Simulation summary

1T-HfTe2 (P-3m1) was studied in HSE06+D3, where its θ$_D$ equals 202 K. Within B3LYP, defect chalcopyrite ZnGa2Se4 (I-4) is found to have a formation energy per atom of -0.79 eV per atom.